Simulation summary

formula & case & theory & remark & initial-state O 1s binding energy relative to the average for oxygen in the defect-free film [eV] & initial-state O 1s core-level binding energy shift relative to the same atom in the defect-free structure [eV] \\
\hline
amorphous InGaZnO$_{4}$ with a low mass density of 4.75 g cm⁻³ & O atom (bonded to 1 In and 3 Zn; 3.38 Å from the defect) at an O vacancy holding one H (charge +1; as H on metal; the missing O was bonded to 3 In; nearest metals In at 1.9 Å, In at 2.1 Å, In at 2.1 Å, Zn at 3.2 Å and Zn at 3.4 Å) & r²SCAN & not checked against measurements; a learned potential made the glass; without the cell's charged background, about 0.2 eV higher per unit of positive charge; with the core hole its sign may differ & 0.32 & 0.12 \\